Task: estimate the HSE06+D3(BJ) result for the point defect Sc<sub>Ti</sub> in TiSn<sub>2</sub>S<sub>2</sub>Se<sub>4</sub> [P-3m1] (on 1 of 4 sublattice sites) (remark: doubtful).
Answer: net spin moment of the cell 0.000 μB and largest spin moment on one atom 0.000 μB

Q: What does HISS give for a (110) film of ordered Rb<sub>0.2</sub>K<sub>0.8</sub>F (~11 Å thick ({321} of the parent cubic lattice))?
A: The theoretical band gap is 6.86 eV.

Q: What does HSE06 hybrid DFT give for the (100) surface of Ta4W [I4/m] (10.9 Å film) (remark: doubtful: it includes the strain energy of another functional's geometry)?
A: The surface energy is 3.19 J/m2.

Task: estimate the HSE06 hybrid DFT result for a (11-20) film of IrB (thickness ≈ 14 Å, Rh substituted for the outermost Ir).
Answer: theoretical band gap 0.00 eV

Q: What does rVV10 give for a sheet of In<sub>2</sub>SiS<sub>3</sub> [P-1] (3 monolayers) (remark: doubtful: the k-points may have missed a band edge, or a crossing of bands)?
A: The mean electron effective mass is 0.69 m_e.

Q: What does r2SCAN meta-GGA give for In6AlGaPtO8 [F-43m]?
A: The elastic Debye temperature is 391.8 K.

Task: estimate the GGA-PBEsol result for the neutral point defect V<sub>Zn</sub> (site 4 of 4) in Zn<sub>7</sub>SSe<sub>6</sub> [Imm2] (28-atom cell, chemical potentials of the pure elements).
Answer: formation energy 3.18 eV

Q: What does EAM (force field) give for Pt<sub>4</sub>PdNi<sub>5</sub> [P4/mmm]?
A: The shear modulus (Hill average) is 56.39 GPa, the Young's modulus (Hill average) is 154.7 GPa, the elastic constant C11 is 286.1 GPa, the elastic constant C12 is 140.3 GPa, the elastic constant C13 is 182.2 GPa and the elastic constant C33 is 228.3 GPa.